orthorhombic ordered MgTe0.75S0.25 (Pmm2) by HSE06, of the electrons alone, at long wavelengths → double refraction 0.003, refractive index (RI) 2.175
monoclinic BiBO3 (P21/c) by HSE06, of the electrons alone, at long wavelengths → double refraction 0.087, refractive index (RI) 1.967
α-Cu3V2O8 (P-1) by HSE06, on the structure from r2SCAN+U, of the electrons alone, at long wavelengths → double refraction 0.232, refractive index (RI) 2.090
monoclinic Ni2V4O9 (Cc) by HSE06, on the structure from r2SCAN+U, of the electrons alone, at long wavelengths → double refraction 0.071, refractive index (RI) 2.580
GaAlO3 (Pna21) by r2SCAN, of the electrons alone, at long wavelengths → double refraction 0.009, refractive index (RI) 1.851
tetragonal LuAsO4 (I41/amd) by r2SCAN, of the electrons alone, at long wavelengths → double refraction 0.120, refractive index (RI) 1.850
trigonal CsRb2Ho(PO4)2 (P-3m1) by r2SCAN, of the electrons alone, at long wavelengths → double refraction 0.031, refractive index (RI) 1.651
monoclinic Li2Cr(CO3)(PO4) (P21) by HSE06, on the structure from r2SCAN+U, of the electrons alone, at long wavelengths → double refraction 0.116, refractive index (RI) 1.663
triclinic MgGaF5 (P-1) by r2SCAN0, of the electrons alone, at long wavelengths → double refraction 0.011, refractive index (RI) 1.397
Na2CuAs (Cmcm) by HSEsol, of the electrons alone, at long wavelengths → double refraction 0.686, refractive index (RI) 2.844
monoclinic Sr2YOsO6 (P21/c) by HSE06, on the structure from r2SCAN, of the electrons alone, at long wavelengths → double refraction 0.021, refractive index (RI) 2.112
chalcopyrite CuBSe2 by r2SCANh, of the electrons alone, at long wavelengths → double refraction 0.032, refractive index (RI) 2.838